{"formula": "(O2)_i in a-GaZnO (Ga:Zn = 1:2)", "case": "void-adjacent site whose q = 0 configuration is triplet O2 bound end-on to Zn, O–Zn = 2.49 Å, distal O not metal-bound", "xc": "DD-PBE0", "remark": "a learned potential made the glass; not checked against measurements, and a related check on crystals missed; one site in one model", "(0/2−) thermodynamic transition level below the conduction band edge [eV]": 1.14, "(0/−) thermodynamic transition level below the conduction band edge [eV]": 1.20, "(−/2−) thermodynamic transition level below the conduction band edge [eV]": 1.09}
{"formula": "hydrogen interstitial (H_i) in a-In-Ga-Sn-O with In:Ga:Sn = 4:1:1", "case": "site-averaged value", "xc": "HSE06 (relaxed in HSE06)", "remark": "a learned potential made the glass; not checked against measurements; the RPA puts such levels lower in energy", "(+1/-1) transition level below the conduction band minimum (only hydride configurations counted for charge -1) [eV]": -1.33}